First-principles data

Calculations on the reaction Si(nBu)(OH)3 → C4H11O3Si* + H* (by O-H scission, opening one of the surface's Si-O bonds; Si(nBu)(OH)3 = butyltrihydroxysilane) on amorphous SiO2 with 4.1 OH per nm² (1.45 nm² cell) with ωB97M-V//r2SCAN+rVV10 (remark: r2SCAN+rVV10 missed its lab check on barriers; one patch of a glass that a learned potential made; the slab has a lower form) yield an activation barrier relative to the adsorbed state of 0.99 eV and a transition-state level, with the zero of energy at the separated reactants of -0.39 eV.